a free-standing (001) film of 6 cation layers cut from monoclinic (P21/c) HfO2, 2×1 cell, bare, doped with 1 Nb for Hf and 1 N for O per 53 Å² cell, dopants in the middle layers by r2SCAN+rVV10 (remark: not checked against measurements) => Nb solution energy with monoclinic NbON as source and monoclinic HfO2 as sink 0.564 eV per Nb, magnitude of the doping-induced change in the vacuum-level step 0.14 eV
freestanding ZrO2 membrane with (001) faces and 6 cation layers, derived from the monoclinic P21/c polymorph, 2×1 surface cell, unpassivated surfaces, 1 Nb_Zr and 1 N_O co-doping per 54 Å² supercell, dopants in the central layers of the slab by LDA on r2SCAN+rVV10 geometries (remark: not checked against measurements) => Nb solution energy with monoclinic NbON as source and monoclinic ZrO2 as sink 0.614 eV per Nb, magnitude of the doping-induced change in the vacuum-level step 0.16 eV